compound; space group; case; functional; remark; result
C20H16Br2; P-1; -0.75% biaxial strain in the (001) plane; HISS; doubtful; hole conductivity effective mass (directional harmonic mean) 5.851 m_e
trigonal ordered Cd0.625Hg0.375S; P3m1; -; r2SCAN; -; hole conductivity effective mass (directional harmonic mean) 0.302 m_e
monoclinic ordered GaAs0.125P0.375Sb0.5; C2; on the lattice of Al8AsP3Sb4; PBEsol; -; hole conductivity effective mass (directional harmonic mean) 0.079 m_e
tetragonal Ga2ScYN4; I-4m2; -; PBEsol; -; "hole conductivity effective mass (directional harmonic mean) 0.502 m_e; median photon energy hν for optical transitions 5.282 eV"
LiAlSe2; R3m; -; vdW-DF-cx; -; hole conductivity effective mass (directional harmonic mean) 0.687 m_e
ZrSe2O6; P-3m1; -; r2SCAN; -; hole conductivity effective mass (directional harmonic mean) 1.949 m_e
triclinic C6H18N8O6S2; P-1; -2.4% biaxial strain in the (001) plane; rVV10; doubtful; hole conductivity effective mass (directional harmonic mean) 5.954 m_e
Zr2GeSiO8; I-4; -; r2SCAN; -; hole conductivity effective mass (directional harmonic mean) 1.567 m_e
monoclinic Zn2Cd3MgSe6; Cm; -0.5% biaxial strain in the (001) plane; PBEsol; -; "hole conductivity effective mass (directional harmonic mean) 0.255 m_e; energy difference ΔE with respect to the unstrained lattice 0.363 meV per atom; average in-plane stress (tensile positive) -0.357 GPa"
tetragonal Lu2Ge2O7; P4_32_12; -; PBEsol; doubtful; hole conductivity effective mass (directional harmonic mean) 2.460 m_e
trigonal Zn2BeSe2Te; P3m1; -; PBEsol; -; hole conductivity effective mass (directional harmonic mean) 0.293 m_e
delafossite InAgO2; -; -3% biaxial strain in the (11-20) plane, other dimensions held; HSE06; doubtful; hole conductivity effective mass (directional harmonic mean) 0.740 m_e
monoclinic SiH3F; P2_1/c; +1.5% shear strain between [001] and [010]; LDA; doubtful; hole conductivity effective mass (directional harmonic mean) 2.384 m_e
orthorhombic ordered Mg0.5Zn0.5PbTe2; Pmm2; -; AM05; -; hole conductivity effective mass (directional harmonic mean) 0.411 m_e
orthorhombic Mg3As2O8; Cmce; -; MS-PBEl; -; hole conductivity effective mass (directional harmonic mean) 2.585 m_e
orthorhombic ordered MgSe0.125Te0.875; Fmm2; +1.5% biaxial strain in the (100) plane, other dimensions held; WC; -; hole conductivity effective mass (directional harmonic mean) 0.719 m_e
orthorhombic C2N2Se3; Pnma; -; LDA; -; hole conductivity effective mass (directional harmonic mean) 0.879 m_e
ilmenite-type ZnSnO3; R-3; +0.5% uniaxial strain along [0001]; r2SCAN; -; "hole conductivity effective mass (directional harmonic mean) 2.599 m_e; energy difference ΔE with respect to the unstrained lattice 0.130 meV per atom; uniaxial stress (tension positive) 0.890 GPa"
triclinic C4H16B5NO11; P1; -; PBEsol+D3; doubtful; hole conductivity effective mass (directional harmonic mean) 8.683 m_e
cubic Xe; Fm-3m; -; rVV10; doubtful; hole conductivity effective mass (directional harmonic mean) 1.157 m_e
monoclinic HfBaAsPO8; Cm; -; mBJ; doubtful; hole conductivity effective mass (directional harmonic mean) 6.329 m_e
orthorhombic C13H6F3I2N; P2_12_12_1; at 4 GPa; LDA; -; hole conductivity effective mass (directional harmonic mean) 1.199 m_e
C5H3I2N; Fmm2; at 2 GPa; LDA; -; hole conductivity effective mass (directional harmonic mean) 0.732 m_e
orthorhombic AlZn2NaSe4; Ama2; -; r2SCAN; doubtful; hole conductivity effective mass (directional harmonic mean) 0.851 m_e
trigonal Al3Ga3P4As2; P3m1; -; PBEsol+SOC; -; "hole conductivity effective mass (directional harmonic mean) 0.254 m_e; VRH shear modulus G 46.37 GPa; Hill Young's modulus EH 116.7 GPa; c11 150.6 GPa; c12 49.51 GPa"
orthorhombic ZnBa2AsSb; Cmc2_1; -; r2SCAN; doubtful: the gap is so narrow that the bands may be inverted; hole conductivity effective mass (directional harmonic mean) 0.229 m_e
monoclinic MgSr2O2I2; C2/m; -; r2SCAN-L; -; hole conductivity effective mass (directional harmonic mean) 1.362 m_e
trigonal ZnMg5Se3Te3; P3m1; -; r2SCAN; -; hole conductivity effective mass (directional harmonic mean) 0.387 m_e
orthorhombic ordered Sn0.75Ge0.25O2; Pmmm; -; r2SCAN; -; hole conductivity effective mass (directional harmonic mean) 1.574 m_e
monoclinic Al2Se3S2; Cm; -; r2SCAN; -; "hole conductivity effective mass (directional harmonic mean) 2.429 m_e; VRH shear modulus G 24.16 GPa; Hill Young's modulus EH 53.93 GPa; νH 0.116; speed of sound (longitudinal, polycrystalline) 3.965 km s⁻¹"
triclinic C22H32Te4; P-1; -; SCAN+rVV10; -; hole conductivity effective mass (directional harmonic mean) 1.139 m_e
orthorhombic V2Se5; Pmmn; -; r2SCAN+D3(BJ); -; "hole conductivity effective mass (directional harmonic mean) 0.770 m_e; median photon energy hν for optical transitions 2.017 eV"